An In–Mn defect pair (In_Ga–Mn_Ga) in hexagonal gallium(III) nitride (charge 0, spin 2, about Cs symmetry, nucleus: Ga with 4 N at 1.94 to 1.95 Å, 3.15 Å from the atom with the most spin, mean of 2 alike) was studied in r2SCAN on HSE06 geometries (remark: the isotropic part lacks core polarization; in a test radical the isotropic part was over 25% off the all-electron value), where its isotropic ⁶⁹Ga hyperfine coupling a equals 17.8 MHz and its axial ⁶⁹Ga hyperfine coupling b (A∥ = a + 2b) equals 0.90 MHz.